Simulation summary

At the LDA (CP2K, on a learned potential's structure, mesh ang: 28, transmission mesh ang: 130) level, a Σ5(310) GB in Cu with interstitial C at site 2 shows a grain boundary specific resistivity of 0.614 fΩ m².

At the PET-MAD (a learned potential, repeats: 2x2x1) level, the Si hop via Si(0)–C_Si–O, with C in place of Si(I), at the (110) Si/SiO₂ boundary (model G, entry no. 55: r_Si–Si = 2.34 Å, θ_Si–O–Si = 150°) strained by +1.0% shows a formation energy with the atom's chemical potential taken in crystalline Si of 2.75 eV.

At the r²SCAN (VASP, relaxed, arrangements: 3, test path: True) level, the oxygen diffusion step along O–V–CH₂, with Si(IV) replaced by vanadium and one O by CH₂, in non-crystalline SiO₂ with a vacant oxygen site (around site no. 63, where the Si–O–Si angles are 127° and 147°) shows a migration energy of 0.0900 eV.

At the a tunnelling model on HSE06 + spin-orbit coupling level, B_Ge at the a-Ti₀.₅₀(Si,Ge)0.50/Si₀.₅Ge₀.₅ interface (wide sample 6, plane 1, site 6, neighbors: 1 Ti, 1 Ge, 2 Si) shows a log₁₀ of contact resistivity ρc in Ω-cm² of -9.02.

According to LDA (CP2K, unrelaxed, basis: double-ζ polarised, grid ry: 600, mesh ang: 44, reach ang: 12, transmission mesh ang: 200), a Σ13(510) GB in Cu has a grain boundary specific resistivity of 0.111 fΩ m².

At the a tunnelling model on HSE06 + spin-orbit coupling level, Ga for Ge in plane 3 (site 3, with 2 Ge and 2 Si as neighbours) at a contact of amorphous Ti0.50(Si,Ge)0.50 on Si0.5Ge0.5, sample 10 shows a log₁₀ of contact resistivity ρc in Ω-cm² of -9.03.

At the RPA (VASP, free layers: 2, layers: 4) level, oxygen on a monolayer of W on Ru(0001) at +1% strain shows an oxygen adsorption energy (θ = 1/4 ML) of -4.20 eV.

At the r²SCAN (PySCF) level, the GaF + H₃CH₂Si–OH insertion reaction shows a ΔEr of 25.30 kJ mol⁻¹.

According to HSE06, Sb making the Si(0)-Si(+3)-O diffusion jump at the (001)-oriented Si/SiO₂ boundary subjected to -0.5% strain (structural model A, entry no. 1: 2.39 Å Si-Si bond, 118° Si-O-Si angle) has a migration energy of 0.91 eV.

At the CCSD(T) at the basis limit level, the GeFCl + H₃C–SiH₃ insertion reaction shows an insertion barrier ΔE‡ of 178.24 kJ mol⁻¹, a ΔEr of -47.01 kJ mol⁻¹ and a ΔEST of the inserting species of 315.27 kJ mol⁻¹.

According to HSE06 (VASP, on a learned potential's structure), Se hopping along Si⁴⁺-N(for O)-Si⁴⁺ in amorphous SiO2, model A (across 1: Si-O-Si 119°) at -2.1% strain has a migration energy of 0.3 eV.

According to kinetic Monte Carlo on the mean of r²SCAN and BEEF-vdW, the O/Ru(0001) system after a total O₂ exposure of 1 L at T = 200 K has an O adatom coverage of 0.28 ML.

According to the mean of r²SCAN and BEEF-vdW, oxygen adsorbed on an Ir bilayer on Pd(111) at a strain of +0.6% has an oxygen adsorption energy (θ = 1/4 ML) of -1.81 eV, an adsorption energy E_ads of the O added between 1/4 and 1/2 ML of -1.48 eV, a differential Ead of O (θ from 1/2 to 1 ML) of -0.77 eV, a work function change at 1/4 ML of 0.11 eV, a wavenumber of the perpendicular mode of adsorbed O at 1/4 ML of 417 cm⁻¹ and a ΔE_swap of the top two layers with O adsorbed of 0.00 eV per atom.

According to r2SCAN, a Σ11(113) grain boundary in Ir with Si for its tight atom has a segregation energy per point defect of -0.33 eV, a grain boundary energy of 0.16 J/m2, an excess volume per unit grain boundary area of 1.20 Å and a grain boundary specific resistivity of 1.049 fΩ m².

According to HSE06, an elementary O diffusion step along O–Si(IV)–O in non-crystalline SiO₂ (sample E, around site 32, 120° and 133° Si–O–Si bridges) has a formation energy with the atom's chemical potential taken in crystalline Si of 4.30 eV, a hop reaction energy (EFS − EIS) of 0.490 eV and a migration energy of 2.00 eV.

According to HSE06, Ga hopping along Si⁰-Si³⁺-O at a rough Si(001)/SiO2 interface (entry 1: Si-Si 2.35 Å, Si-O-Si 115°) with charge +1 has a migration energy of 1.27 eV.